tantalum nickel sulfide (Cmcm, no. 63) by r2SCAN meta-GGA => E_coh 5.49 eV per atom
CrB-type HfPt, with r2SCAN cell and atomic positions by RPA => E_coh 7.11 eV per atom
calcium metavanadate (C2/m, no. 12) by r2SCAN meta-GGA => E_coh 5.98 eV per atom
Ni2ZrSn (Fm-3m, no. 225) by r2SCAN meta-GGA => E_coh 5.03 eV per atom
sodium peroxide (P-62m, no. 189), with r2SCAN cell and atomic positions by diffusion Monte Carlo => E_coh 3.10 eV per atom
rhombohedral bismuth iodide by r2SCAN meta-GGA => E_coh 2.04 eV per atom; vs lab value: cohesive energy = 1.62 eV per atom (heats of formation)
Y3Sc2Al3O12 (Ia-3d) by r2SCAN meta-GGA => E_coh 6.96 eV per atom
Ta2AlC MAX phase (P63/mmc, no. 194) by r2SCAN meta-GGA => E_coh 7.37 eV per atom
KAl3(SO4)2(OH)6 (R-3m, no. 166) by r2SCAN+rVV10 => E_coh 4.82 eV per atom
indium(III) bromide (C2/m, no. 12), structure relaxed with r2SCAN+rVV10 by RPA => E_coh 2.48 eV per atom; vs lab value: cohesive energy = 2.59 eV per atom (heats of formation)
Tl2TeI6 (P21/c, no. 14) by r2SCAN meta-GGA => E_coh 2.00 eV per atom
chalcopyrite zinc silicon arsenide by r2SCAN+rVV10 => E_coh 3.42 eV per atom
zinc-blende indium(III) phosphide (F-43m, no. 216), structure relaxed with r2SCAN+rVV10 by RPA => E_coh 3.22 eV per atom; vs lab value: cohesive energy = 3.48 eV per atom
monoclinic lithium metazirconate, with r2SCAN cell and atomic positions by diffusion Monte Carlo => E_coh 5.97 eV per atom
TiCl4 (P21/c) by r2SCAN meta-GGA => E_coh 3.79 eV per atom
Ba5(BO3)3F (Pnma) by r2SCAN+rVV10 => E_coh 6.33 eV per atom
lutetium monosilicide (Cmcm, no. 63) by r2SCAN meta-GGA => E_coh 5.35 eV per atom
K2AgIn3Se6 (C2/c, no. 15) by r2SCAN meta-GGA => E_coh 3.18 eV per atom
SbO2 (Pna21) by r2SCAN meta-GGA => E_coh 4.20 eV per atom; vs lab value: SbO2 (phase not stated): cohesive energy = 4.1853 eV per atom (0 K)
brannerite-type MgV2O6 (C2/m), on the r2SCAN structure by diffusion Monte Carlo => E_coh 5.51 eV per atom
KAg2SbS4 (I-42m, no. 121) by r2SCAN meta-GGA => E_coh 3.10 eV per atom
niobium metal (Im-3m, no. 229) by r2SCAN meta-GGA => E_coh 6.41 eV per atom; vs lab value: cohesive energy = 7.57 eV per atom (0 K)
BaSnS2 (P21/c, no. 14) by r2SCAN meta-GGA => E_coh 4.31 eV per atom
C15 LaIr2 by r2SCAN meta-GGA => E_coh 6.83 eV per atom